Simulation summary

HSE06 predicts that an In atom (bonded to 3 O at 2.11 to 2.31 Å and 1 Al at 2.87 Å; 2.0 Å from the defect's centre; 0.9 Å into the amorphous InGaZnO4 from the interface) at an O vacancy (charge 0; 0.4 Å into the amorphous Al2O3 from the interface) in a stack of amorphous Al2O3 on amorphous InGaZnO4 (remark: one small model of the interface; includes a wider rearrangement of the stack) has an IAO partial charge on In in the ground state of 0.78 e.

HSE06 predicts that an In atom (bonded to 1 N at 2.12 Å and 5 O at 2.13 to 2.31 Å; bonded to the added N; 1.8 Å into the amorphous InGaZnO4 from the interface) at N on O's site with added H (charge 0; 0.6 Å into the amorphous InGaZnO4 from the interface) in a stack of simulation model 2 of a non-crystalline SiO2 layer over non-crystalline InGaZnO4 (remark: one small model of the interface) has an IAO partial charge on In in the ground state of 1.18 e.

HSE06 gives an In atom (bonded to 4 O at 2.04 to 2.12 Å; 3.6 Å from the defect's centre; 4.9 Å into the amorphous In3GaZn2O8 from the interface) at an O vacancy with added 2 H (charge +3; spin moment 1 μB; 1.9 Å into the amorphous In3GaZn2O8 from the interface) in a stack of amorphous Al2O3 on amorphous In3GaZn2O8 (remark: one small model of the interface; includes a wider rearrangement of the stack; the passivant doesn't stay bonded at the defect) an IAO partial charge on In in the ground state of 1.13 e.

HSE06 gives an In atom (bonded to 5 O at 2.04 to 2.27 Å; 2.3 Å from the defect's centre; 3.4 Å into the amorphous InGa3Zn2O8 from the interface) at an O vacancy (charge +2; 4.1 Å into the amorphous InGa3Zn2O8 from the interface) in a stack of a-HfO2 on a-InGa3Zn2O8 (remark: one small model of the interface; includes a wider rearrangement of the stack; atoms move off their sites) an IAO partial charge on In in the ground state of 1.23 e.

HSE06 predicts that an In atom (bonded to 1 H at 1.70 Å, 1 O at 2.13 Å and 2 As at 2.60 to 2.61 Å; 0.8 Å into the InAs from the interface) in a stack of Al2O3/In-terminated InAs(001) (remark: one small model of the interface) has an IAO partial charge on In in the ground state of 0.56 e.

HSE06 predicts that an In atom (bonded to 5 O at 2.12 to 2.27 Å; 5.0 Å into the amorphous In2O3 from the interface) in a stack of amorphous HfO2 on amorphous In2O3 (remark: one small model of the interface) has an IAO partial charge on In in the ground state of 1.23 e.